a C dangling bond (backed by three Si, a C adatom over a second-layer C) near the interface of SiO2 on the polar faces of 4H-SiC (model 2), 0.5 Å into the amorphous SiO2 from interface 1, the Si face, (0001), of 4H-SiC against SiO2, total charge 0, reaction: C• + H2 → C-H + H; r²SCAN (remark: one path at one site in one model; the released atom ends up bonded, not free; the same calculation in HSE06 missed its lab check); E_a (forward): 0.24 eV; activation energy for the reverse reaction, E_a,r: 2.90 eV; reaction energy: -2.66 eV
NbSi2 (niobium disilicide) [P6222], manganese impurity atoms dissolved, element-rich limits at μ_i = μ_i(pure element) or where a vacancy formation energy reaches zero, other compounds neglected; optB86b-vdW on r2SCAN geometries (remark: not checked against measurements); Nb-rich equilibrium activation enthalpy of interstitial diffusion, with its most stable site as the zero of energy: 2.99 eV; Si-rich equilibrium activation enthalpy of interstitial diffusion, with its most stable site as the zero of energy: 3.75 eV
tetragonal (P42/nmc) ZrO2 with La on 12.5% of the cation sites and Mo on 6.25% of the cation sites, stress-free, one quasi-random Zr26La4Mo2O64 cell; r2SCAN+rVV10 (remark: not checked against measurements; the tetragonal cell is distorted, and is tetragonal only on average); Hill average of the bulk modulus, K_H: 77 GPa; G_VRH: 36 GPa
Sb-doped 4H-SiC (P6₃mc, 0.781% of C sites substituted, 3.8×10²⁰ cm⁻³), periodically repeated neutral dopants, h site coordinated by 4 Si, r2SCAN lattice constants of the pristine host, site symmetry 3m, no SOC; r²SCAN (remark: not checked against measurements; another form is close in energy, and other methods may prefer it); ΔE_C on doping, lowest sublevel of the split edge: -0.245 eV; spectral weight carried by the lowest level arising from the conduction-band-edge splitting: 22 %; E(2nd-lowest split CBM level, doped) − E_CBM(undoped): -0.001 eV; spectral weight (split conduction band edge, 2nd-lowest level): 73 %